Simulation summary

| formula | space group | system | functional | remark | substitution energy E<sub>sub</sub> [eV] |
|---|---|---|---|---|---|
| alpha-BiFeO<sub>3</sub> | - | bismuth-site lithium (LiBi), site fraction 1/8 | r2SCAN+rVV10 | - | 0.41 |
| orthorhombic MgAg<sub>2</sub>TeSe<sub>4</sub> | Imma | magnesium-site copper (CuMg), site fraction 1/4 | DFT-PBEsol | - | 2.48 |
| trigonal Ta<sub>3</sub>Nb<sub>2</sub>Mo<sub>2</sub>P<sub>7</sub> | P3m1 | niobium-site hafnium (HfNb) (site 2 of 2), site fraction 1/6 | BEEF-vdW | doubtful: it includes the strain energy of another functional's geometry | -0.18 |
| hexagonal Fe<sub>3</sub>Sn<sub>2</sub>Ge | P6/mmm | germanium-site indium (InGe), site fraction 1/6 | DFT-PBEsol | not the ground state | 0.07 |
| trigonal CdZn<sub>7</sub>S<sub>5</sub>Se<sub>3</sub> | P3m1 | sulfur-site antimony (SbS) (site 2 of 5), site fraction 1/15 | DFT-PBEsol | - | 2.79 |
| hexagonal Mg<sub>6</sub>YAg<sub>4</sub> | P-6m2 | magnesium-site gold (AuMg) (4-fold site), site fraction 1/18 | SCAN | doubtful: it includes the strain energy of another functional's geometry | -0.54 |
| hexagonal InGaO3 | P63/mmc | Be substituting for Ga, 1 in 6 | hybrid DFT (HSE06) | doubtful: it includes the strain energy of another functional's geometry | 2.10 |
| trigonal GeSb<sub>4</sub>Se<sub>4</sub> | P-3m1 | germanium-site lead (PbGe), site fraction 1/4 | DFT (LDA) | doubtful: it includes the strain energy of another functional's geometry | -0.49 |
| In3Ga3As2Sb4 | Pmm2 | Cd substituting for Ga (site 1 of 3), 1 in 6 | DFT-PBEsol | - | 0.57 |
| hexagonal Sc<sub>3</sub>Rh<sub>2</sub>In<sub>3</sub> | P-62m | rhodium-site ruthenium (RuRh), site fraction 1/6 | DFT (LDA) | doubtful: it includes the strain energy of another functional's geometry | 1.10 |
| trigonal CaIn<sub>2</sub>Ge<sub>2</sub> | P-3m1 | calcium-site lanthanum (LaCa), site fraction 1/6 | AM05 | doubtful: it includes the strain energy of another functional's geometry | -0.52 |
| D03-ordered Fe<sub>3</sub>Al | - | aluminum-site titanium (TiAl), site fraction 1/8 | SCAN+rVV10 | doubtful: it includes the strain energy of another functional's geometry | -0.08 |